DFT results

When ordered HgS0.5Se0.5 [Pmn2_1] is calculated with PET-OMat-S+D3(BJ) (machine-learned potential), the ΔE vs. Pmc21 order is 1.247 meV per atom. We ran HSE03 on InGaAsP [P1] (remark: doubtful: it includes the strain energy of another functional's geometry) and found that its ΔE vs. Pmc21 order is 15.98 meV per atom. We ran PBEsol on ordered Mg0.5Zn0.5O [Cm] and found that its ΔE vs. Pmc21 order is 1.065 meV per atom. When PbSnS2 [Pmn21] is calculated with LDA, the ΔE vs. Pmc21 order is 7.757 meV per atom. When SnGeSe2 [Cm] is calculated with PET-OMat-S (machine-learned potential) (remark: doubtful: it includes the strain energy of another functional's geometry), the ΔE vs. Pmc21 order is 1.532 meV per atom. We ran SevenNet-0 (machine-learned potential) on ordered CdS0.5Se0.5 [Pmn2_1] and found that its ΔE vs. Pmc21 order is 2.660 meV per atom.